Calculated properties

| crystal | symmetry | case | method | remark | result |
|---|---|---|---|---|---|
| P substituting for Al at the coincidence interface of Al-terminated θ-CuAl2(001) with two sheets of graphene | - | 1.08 nm² per solute atom, 3:20 coincidence of surface unit cells, 15° in-plane rotation, strain in graphene of 3.5% and -0.4% | r2SCAN+rVV10 | not checked against measurements; an idealized interface, with no sites tried inside the graphene | E_seg,FS (substitutional site in bulk CuAl₂, solute on the CuAl₂ fracture surface, negative if favourable) -0.66 eV |
| gaseous HfMe | - | name: methylhafnium | binary-encounter-Bethe (BEB) theory on Hartree-Fock orbitals with an ωB97M-V threshold | not checked against measurements; its ionization threshold is unsure; Hartree-Fock's electronic state may differ from DFT's | σ_ion (total, electron impact, 8 eV) 0.702 Å²; σ_ion (total, electron impact, 10 eV) 1.96 Å²; σ_ion (total, electron impact, 12 eV) 3.09 Å²; σ_ion (total, electron impact, 15 eV) 4.55 Å²; σ_ion (total, electron impact, 20 eV) 6.62 Å²; σ_ion (total, electron impact, 30 eV) 8.68 Å² |
| the Lu adatom on Al/Lu-terminated L12 Al3Lu(100) | - | ideal cut, lowest-energy termination | r2SCAN + transition-state theory with r2SCAN vibrations | this method missed its lab check on pure metals' adatoms; the barrier is too low for transition-state theory; uses lower magnetic states in which it wasn't relaxed | log10 of the single-defect diffusivity in cm² s⁻¹ at 300 °C -4.7; base-10 logarithm of the surface mass-transport coefficient δD in cm³ s⁻¹ at 100 °C, stoichiometric material -50.4; base-10 logarithm of the surface mass-transport coefficient δD in cm³ s⁻¹ at 300 °C, stoichiometric material -36.2; base-10 logarithm of the surface mass-transport coefficient δD in cm³ s⁻¹ at 400 °C, stoichiometric material -32.2 |
| the reaction SiH2N(CH3)2* → N(CH3)2* + SiH2* on Sc/Si-terminated ScSi(010) (axes c < a < b) | - | - | RPBE//rev-vdW-DF2 | the program warned about an electronic state; no saddle, as the path falls straight to the products | barrier along the proposed path, relative to the adsorbed reactant 0.34 eV |
| gas-phase dissociative electron attachment e⁻ + Nb(NtBu)Cl → Nb(NtBu) + Cl⁻ | - | - | PBE0-D3(BJ)//ωB97X-D3(BJ) | not checked against measurements | thermochemical reaction threshold ΔE(0 K) 1.12 eV |
| α-alumina | No. 167 | missing oxygen atom paired with a lanthanum-on-aluminum substitution (v_O–La_Al), q = 0 | r2SCAN meta-GGA | such values missed their lab check | initial-state O 1s ΔBE referenced to the defect-free host (1 atom, distance to defect center 3.2 Å, algebraic minimum over 2 nonequivalent sites at that distance) -0.54 eV; initial-state O 1s core-level binding energy shift relative to the pristine crystal for an atom 3.2 Å from the defect center (higher value of 2 inequivalent site types at that distance) 0.11 eV; O 1s core-electron binding energy shift ΔCEBE referenced to defect-free bulk (initial-state model, mean of 2 atoms at a distance of 3.3 Å from the defect centre) 0.03 eV; ΔE_B(O 1s) w.r.t. perfect bulk (initial-state approx., 1 atom, 4.5 Å from defect center) -0.30 eV; ΔE_B(O 1s) w.r.t. perfect bulk (initial-state approx., 1 atom, 4.9 Å from defect center) -0.33 eV |
| aqueous equilibrium [Ir(OH)5(H2O)]²⁻ ⇌ [Ir(OH)6]³⁻ + H⁺ | - | - | ωB97M-V/SMD//B3LYP-D4 with 12 explicit outer waters | this method missed its lab check; the method's mean absolute error on like measurements is 1.6 log units | pKa (25 °C) 13.7; ΔG° of reaction at 25 °C 78.0 kJ mol⁻¹ |
| cyclo[CH2CH2CH2CH2CH2CH2CH2CH2] adsorbed on Rh(111) | - | - | optB88-vdW//rev-vdW-DF2 | the same calculation in rev-vdW-DF2 missed its lab check on binding energies | harmonic ΔG_ads at 200 °C, 10 Pa 0.20 eV; harmonic ΔG_ads at 300 °C, 10 Pa 0.45 eV; harmonic ΔG_ads at 400 °C, 10 Pa 0.70 eV |
| aqueous species Al(C₂H₄NO₂)(OH)(H₂O)₃⁺ | - | octahedral, singlet, ligand bound by 1 amine N and 1 carboxyl O; ligand, in any protonation state: glycinate | B3LYP-D4/C-PCM with 12 explicit outer waters | - | average Al–O bond distance for coordinated carboxy groups 1.884 Å; mean length of the Al–N bonds to the ligand's amine donors 2.051 Å; average Al–OH bond length 1.819 Å; average aluminum–water bond length 1.949 Å; number of solute–outer water hydrogen bonds with the solute as donor 8; number of hydrogen bonds accepted from outer-sphere water molecules 4 |
| low-density amorphous InGaZnO₄ (4.75 g/cm³) | - | Zn atom (bonded to 3 O at 1.89 to 1.96 Å), quenched structure 2, no defects | r2SCAN with semicore states | such values missed their lab check; a learned potential made the glass | nuclear quadrupole coupling constant C_Q of ⁶⁷Zn 52.2 MHz |
| the reaction CH3CCH3* → CH3CCH2* + H* on Al-terminated Al3Ti(110) | - | - | rev-vdW-DF2 | this method missed its lab check | activation energy from the adsorbed reactant 1.22 eV |
| zinc-blende Ge₀.₅Si₀.₅ | No. 216 | palladium-on-germanium substitution (Pd_Ge), ordered structure, neutral charge state, defect concentration 1×10²⁰ cm⁻³ | r2SCAN + T-matrix and Boltzmann transport | this method missed its lab check; rough, as its electronic state depends on the k-points; the real, disordered material conducts heat much less well; rough, as an atom is too loosely held to be harmonic | κ_lat(200 K) 24.4 W/(m K); κ_lat(400 K) 19.5 W/(m K); κ_lat(600 K) 16.5 W/(m K) |
| gas-phase ion-pair formation e⁻ + Ta(NtBu)F3 → Ta(NtBu)F2⁺ + F⁻ + e⁻ | - | - | ωB97M-V//ωB97X-D3(BJ) | not checked against measurements | thermochemical reaction threshold ΔE(0 K) 11.03 eV |
| the gas-phase ion-pair formation e⁻ + RhH(PF3)3 → RhH(PF3)2⁺ + PF3⁻ + e⁻ | - | - | PBE0-D3(BJ)//ωB97X-D3(BJ) | not checked against measurements | thermochemical reaction threshold ΔE(0 K) 9.92 eV |
| reaction Rh(acac)2* → Rh(acac)* + acac* on Si-terminated MnP-type RhSi(011) (axes b < a < c) | - | acac: acetylacetonate | r2SCAN+rVV10//rev-vdW-DF2 | this method puts whole depositions too far uphill | ΔE_rxn (species adsorbed separately) -0.89 eV |
| a free-standing (011) film of 8 cation layers cut from polar orthorhombic (Pca21) HfO2 | - | polar axis c, with 1 NH3 taken up on each face per 37 Å² cell | r2SCAN+rVV10 | not checked against measurements; includes the effect of the field from its faces' net charge; it may have no barrier to the lower form; only metastable | excess stress per surface in the direction of the 5.22 Å cell edge (positive values tensile) -1.43 N/m; excess stress per surface transverse to the 5.22 Å cell edge (positive values tensile) 0.45 N/m; absolute excess shear stress per surface along the 5.22 Å lattice vector 0.10 N/m |
| gas-phase electron-impact dissociative ionization AsFCl₂ + e⁻ → F⁺ + AsCl₂ + 2e⁻ | - | - | PBE0-D3(BJ)//ωB97X-D3(BJ) | not checked against measurements | thermochemical reaction threshold ΔE(0 K) 21.81 eV |
| 4H-SiC | P63mc | Mg on Si's site next to Mg on Si's site, 4H polytype, charge -1, C1 but nearly Cs symmetry, local vibrational mode: the highest of 3, mostly of atoms other than the defect's Mg, in a phonon gap | RPBE at r2SCAN's lattice | its lab check passed, but had no case like this; the ground state's spin is unsure | harmonic wavenumber ν̃ 678 cm⁻¹ |
| a-Si₃N₄ with 4.3 NH₂/nm² and 4.3 NH/nm² | - | acetylacetone (enol) adsorbed, cell footprint 1.16 nm² | ωB97M-V//r2SCAN+rVV10 | not checked against measurements; one patch of a glass that a learned potential made; the slab has a lower form | ΔE_ads for the molecularly adsorbed state (negative = stable) -0.76 eV |
| free pair of neutral boron and indium atoms | - | most stable electronic state found within the spin-unrestricted approach | scalar-relativistic PBE0 | unlike r2SCAN's | number of spin-up minus spin-down electrons with the atoms 0.35 Å apart 0.00 |
| AlN (aluminum nitride) | - | zinc-on-aluminum substitution (Zn_Al), total magnetization (μB): 2 for q = +1, 1 for q = 0 | HISS | such values missed their lab check | relaxation energy in charge state +1, from the equilibrium geometry of charge state 0 0.67 eV; Huang–Rhys factor for lattice relaxation after the charge-state change 0 → +1, evaluated in charge state +1 15; ħΩ (charge +1, +1/0 configuration coordinate) 36 meV; relaxation energy in charge state 0, from the equilibrium geometry of charge state +1 0.89 eV; Huang–Rhys factor for lattice relaxation after the charge-state change +1 → 0, evaluated in charge state 0 16; ħΩ (charge 0, +1/0 configuration coordinate) 48 meV |
| surface-bound CN on the (101̄5) facet of ruthenium | - | 1.35 nm² of surface per periodic cell | RPBE//rev-vdW-DF2 | - | coverage-dependent average formation energy per adsorbate, θ = 0.7 nm⁻², relative to CH₄, NH₃ and H₂ in the gas phase 1.51 eV; coverage-dependent average formation energy per adsorbate, θ = 3.0 nm⁻², relative to CH₄, NH₃ and H₂ in the gas phase 1.72 eV; coverage-dependent average formation energy per adsorbate, θ = 5.9 nm⁻², relative to CH₄, NH₃ and H₂ in the gas phase 2.12 eV; coverage-dependent average formation energy per adsorbate, θ = 7.4 nm⁻², relative to CH₄, NH₃ and H₂ in the gas phase 2.28 eV; coverage-dependent average formation energy per adsorbate, θ = 8.9 nm⁻², relative to CH₄, NH₃ and H₂ in the gas phase 2.46 eV |
| the gas-phase reaction SiH2(NHtBu)2 + H2O → SiH2(NHtBu)(OH) + tBuNH2 | - | - | PBE0-D3(BJ) | not checked against measurements; the barrier from the reactants' complex may be much higher | one-step barrier height in enthalpy at 298 K with respect to the free reactants 63.4 kJ mol⁻¹; activation entropy at 298 K and 1 bar for a single step, relative to separated reactants -159 J/(mol K) |
| GaAs (gallium arsenide) | - | chromium-on-gallium substitution (Cr_Ga), total magnetization (μB): 2 for q = +1, 3 for q = 0 | HSE06 hybrid DFT | may be a broken-symmetry spin state; such values missed their lab check | relaxation energy in charge state +1, from the equilibrium geometry of charge state 0 0.13 eV; Huang–Rhys factor for lattice relaxation after the charge-state change 0 → +1, evaluated in charge state +1 10; ħΩ (charge +1, +1/0 configuration coordinate) 12 meV; relaxation energy in charge state 0, from the equilibrium geometry of charge state +1 0.15 eV; Huang–Rhys factor for lattice relaxation after the charge-state change +1 → 0, evaluated in charge state 0 11; ħΩ (charge 0, +1/0 configuration coordinate) 13 meV |
| orthorhombic germanium selenide | - | antimony-on-selenium substitution (Sb_Se), under the most favourable growth conditions for the dopant, Δμ_Sb = -0.05 eV and Δμ_Se = -0.45 eV relative to the elemental phases | r2SCAN+rVV10 with HSE06 band edges | not checked against measurements | defect formation energy at the valence band maximum (q = +1) 1.41 eV; defect formation energy at the valence band maximum (q = 0) 1.45 eV; defect formation energy at the valence band maximum (q = -1) 1.61 eV; formation energy (E_F = E_g/2) 0.94 eV |
| O vacancy occupied by a single H atom in amorphous In-Ga-Zn-O (In:Ga:Zn = 5:1:6) | - | - | DD-PBE0 | a learned potential made the glass; not checked against measurements; leaves out sites that trap nothing; some of its traps are shallow in r2SCAN, and may ionise in a larger cell | standard deviation among sites of the thermodynamic charge transition level (+1/-1) 0.32 eV; transition energy E(+1/-1), standard deviation over sites, after any downhill jump in each charge state 0.32 eV |
| Ti-doped polar orthorhombic ZrO₂ (Pca2₁) with Ti on 6.25% of cation sites | - | Zr₃₀Ti₂O₆₄ SQS (one configuration), (001) film strained biaxially by -1%, collective polarization reversal, anions crossing the cation planes, Pbcm-mediated | HSE06 on r2SCAN+rVV10 geometries | - | computed band gap (at the transition state) 4.81 eV |
| amorphous InGaZnO_x (In/Ga/Zn molar ratio 1/4/1) | - | H atom (neighbours Ga at 1.57 Å (which has 4 O); nearest O at 2.56 and 2.74 Å; H at 2.10 Å) at an O vacancy holding two H (charge 0; as two H on metals; the missing O was bonded to 1 In and 2 Ga; nearest metals Ga at 2.1 Å, Ga at 2.4 Å, In at 2.5 Å, Ga at 2.9 Å and Ga at 3.3 Å) | HSE06 on r2SCAN geometries | such values missed their lab check, which had only other elements; a learned potential made the glass | NQCC C_Q for ²H 0.070 MHz; EFG asymmetry parameter η 0.08 |
| tetragonal SnO₂ (P42/mnm) with 6.25% of the Sn atoms replaced by Mo (1.7×10²¹ cm⁻³) | - | periodic charge-neutral doping, pristine r2SCAN lattice constants, SOC not included | LAK on r2SCAN geometries | the same calculation in HSE06 missed its lab check; other states lie between the host-like edges | computed doping-induced change in the separation of the host-like conduction and valence band edges 0.214 eV |
| the gas-phase dissociative ionization e⁻ + SO2Cl → SO2⁺ + Cl + 2 e⁻ | - | - | B2GP-PLYP-D3(BJ)//ωB97X-D3(BJ) | not checked against measurements | thermochemical reaction threshold ΔE(0 K) 12.62 eV |
| CH₃OH* dissociation into CH₃* and OH* on the Al/Ni-terminated NiAl(110) surface | - | - | r2SCAN+rVV10//rev-vdW-DF2 | not checked against measurements | ΔE_rxn (species adsorbed separately) -0.61 eV |
| PdTe2 | P-3m1 | r2SCAN structure | LAK + Boltzmann transport with a constant mean free path | not checked against measurements; without dispersion, so weakly bound layers or chains may lie too far apart | transverse Lorentz-force magnetoresistance Δρ/ρ (mean over three axes, B × MFP = 100 T nm) 2.1 %; transverse Lorentz-force magnetoresistance Δρ/ρ (mean over three axes, B × MFP = 1000 T nm) 57 %; relative resistivity change from orbital motion in a longitudinal magnetic field, averaged over three axes at Bℓ = 100 T nm 1.6 %; relative resistivity change from orbital motion in a longitudinal magnetic field, averaged over three axes at Bℓ = 1000 T nm 42 % |